Formula; Symmetry; System; Functional; Average outward breathing displacement of the defect's nearest neighbours [Å]; max. displacement of host atoms [Å]
Cr6InSi; Pm-3, cubic; V(Si)^0 defect, 32-atom host supercell; r2SCAN; -0.079; 0.085
Nb2Te; P4/nmm, tetragonal; V(Nb)^0 defect (13-fold site), 24-atom host supercell; r²SCAN+D3(BJ); -0.021; 0.074